Compound	Symmetry	Case	Theory	Theoretical band gap [eV]	observed
LuSbO4	I41/a	-	DSH+SOC	5.65	-
Bi2S3	No. 11	on the lattice of Bi2Se3	PBEsol0	2.31	unstrained Bi2S3 (Pnma): band gap = 1.3 eV (298 K)
Y2Mn2Ga2B	C2/m	+1% biaxial strain in the (100) plane	HSE06	0.00	-
CdHg2ZnTe4	R3m	-	HSE06	0.00	-